First-principles data

Crystal & Symmetry & Case & Theory & Result \\
\hline
monoclinic CaPb3Ge2O8 & C2 & ε_[010] = -1%, uniaxial & HSE06 & volume 15 Å^3/atom \\
monoclinic CoTeBr & P21/m & - & SCAN & mh* (harmonic average over directions) 1.480 m_e \\